amorphous InGaZnO4 with 6.9 OH per nm², reaction O-SnBr3* + H2O → O-SnBr2(OH)* + HBr (co-reactant's ligand exchange; following O-H* + SnBr4 → O-SnBr3* + HBr; the grafted Sn is bonded to two O of the surface), 1.16 nm² cell by r2SCAN+rVV10 (remark: one patch of a glass that a learned potential made) => Sn-O internuclear distance across the new bond in the optimized product structure 1.96 Å